First-principles data

When a neutral Ti-on-Nb antisite in HfNbTi3C5 (R3m) (40-atom cell) is calculated with DFT (r2SCAN), the mean outward NN displacement Δr around the defect is -0.020 Å and the largest host-atom relaxation distance is 0.024 Å.